First-principles data

rev-vdW-DF2 gives the reaction AlH3(N(CH3)3)* → AlH2(N(CH3)3)* + H* on Al/Ni-terminated NiAl(110) precovered with 12.8 Al per nm² (0.94 nm² cell) an Al-H bond length in the transition state (breaking bond) of 2.15 angstrom, a magnitude of the imaginary vibrational wavenumber at the saddle point, slab kept rigid of 201 1/cm and a change in forward activation energy on including zero-point energy of -0.08 eV.